Nb-Pd compound NbPd (space group C2/m, monoclinic), (100) surface, film 18.1 angstroms in thickness; DFT-LDA; electron work function: 4.7 eV
Co-Pt compound CoPt8 (space group I4/mmm, tetragonal), (110) surface, film 17.5 angstroms in thickness; HSE (remark: doubtful: the cells may be in different spin or electronic states, so their differences needn't come from the stated change); electron work function: 5.6 eV
Au2In3 (space group P63/mmc), (0001) surface, 6.6 Å film; vdW-DF (remark: doubtful: the k-mesh, or the interpolation on it, may be too coarse); electron work function: 3.7 eV
Ti5Cr (space group Cmmm), (100) surface, 8.9 Å film; r²SCAN; electron work function: 4.1 eV
Co-Pt-Ni-Al compound CoPtNi3Al3 (space group P4mm, tetragonal), (110) surface, film 8.0 angstroms in thickness; HSE; electron work function: 4.8 eV
Sr-Ga compound SrGa6 (space group P4/nbm, tetragonal), (101) surface, film 11.9 angstroms in thickness; vdW-DF-C09 (remark: doubtful: the cells may differ in a second way, such as a distortion that only some of them made, so their differences needn't come from the stated change); electron work function: 3.4 eV
Mg-Sc-Hf compound MgScHf, (100)-oriented film, thickness ~8 Å, In replacing the outermost Mg atoms; rev-vdW-DF2; electron work function: 3.6 eV
gold gallium antimonide Au8Ga2Sb (space group C2/m, monoclinic), (110) surface, film 3.7 angstroms in thickness; r²SCAN; electron work function: 4.8 eV
hafnium molybdenum nitride Hf5MoN6 (space group P-62m, hexagonal), (10-10) surface, film 13.8 angstroms in thickness; HLE17; electron work function: 4.2 eV
hafnium ruthenium silicide HfRuSi (space group Pnma, orthorhombic), (100) surface, film 9.5 angstroms in thickness; BLYP; electron work function: 4.1 eV
cesium sodium antimonide CsNaSb (space group I4/mmm, tetragonal), (100) surface, film 10.9 angstroms in thickness; r²SCAN; electron work function: 2.5 eV
HfTiMnRh (space group P4mm), (110) surface, 8.7 Å film; GGA-PBEsol; electron work function: 4.3 eV